Within r²SCAN, a neutral aluminum interstitial (Al_i) in Al4Au4Ba3 [I-42m, tetragonal] (33-atom cell, from the pure elements) is found to have an energy of formation of 1.29 eV. Within HSE06, the neutral fluorine vacancy (V_F) (next to 1 La and 1 Mn) in MnLaF5 [C2/c, monoclinic] (28-atom cell, from the pure elements) (remark: not the ground state) is found to have an energy of formation of 6.33 eV. The neutral zirconium vacancy (V_Zr) (13-fold site) in Sn2AuZr6 [P31m, trigonal] (27-atom cell, from the pure elements) was studied in PET-OMat-S (machine-learned potential), where its energy of formation equals 2.61 eV. Within PBEsol, a neutral copper-on-silver antisite defect (Cu_Ag) (site 4 of 4) in CuAg8 [P-3m1, trigonal] (36-atom cell, Ag-rich) is found to have an energy of formation of 0.04 eV. Within PBEsol, a neutral Te-on-Cd antisite (site 4 of 4) in MgCd4Se2Te3 [Cm] (30-atom cell, from the pure elements) is found to have an energy of formation of 2.32 eV. A neutral H interstitial in In4Se3S [P3m1] (32-atom cell, from the pure elements) was studied in rev-vdW-DF2, where its energy of formation equals 1.48 eV. Within SevenNet-0 (machine-learned potential), the neutral oxygen vacancy (V_O) (site 4 of 9) in YAM (Al2Y4O9) (60-atom cell, from the pure elements) is found to have an energy of formation of 6.58 eV. A neutral nitrogen interstitial (N_i) in Al3AuRh2Zr3 [P-62m, hexagonal] (27-atom cell, from the pure elements) was studied in rMS-RPBEl (remark: doubtful: it includes the strain energy of another functional's geometry), where its energy of formation equals -0.42 eV. Within HSE06, the neutral gold vacancy (V_Au) (next to 6 In and 3 Y) in InAuY [P31m, trigonal] (27-atom cell, from the pure elements) (remark: doubtful: it includes the strain energy of another functional's geometry) is found to have an energy of formation of 1.70 eV. Within r²SCAN, the neutral manganese vacancy (V_Mn) in FeCr3Mn2O8 [R-3m, rhombohedral] (28-atom cell, from the pure elements) is found to have an energy of formation of 4.84 eV. Within PBEsol, the neutral nickel vacancy (V_Ni) (site 1 of 2) in Al3CuNi2 [P21/m, monoclinic] (24-atom cell, from the pure elements) is found to have an energy of formation of 1.35 eV. Within SCAN, a neutral Co interstitial in CoPdO3 [R-3] (40-atom cell, from the pure elements) (remark: doubtful: it includes the strain energy of another functional's geometry) is found to have an energy of formation of 0.80 eV. Within SevenNet-l3i5 (machine-learned potential), a neutral fluorine interstitial (F_i) in Cd6STe5 [P3m1, trigonal] (36-atom cell, from the pure elements) is found to have an energy of formation of -2.39 eV. Within LDA, the neutral arsenic vacancy (V_As) (site 8 of 8) in Al5Ga3As8 [Pm, monoclinic] (32-atom cell, from the pure elements) (remark: doubtful: it includes the strain energy of another functional's geometry) is found to have an energy of formation of 3.66 eV. A neutral As vacancy (site 2 of 3) in Ga4AlN2As3 [R3m] (30-atom cell, from the pure elements) was studied in r²SCAN, where its energy of formation equals 2.11 eV. A neutral tin interstitial (Sn_i) in SnPdS [Pca21, orthorhombic] (24-atom cell, from the pure elements) was studied in r²SCAN+rVV10+SOC, where its energy of formation equals 4.36 eV.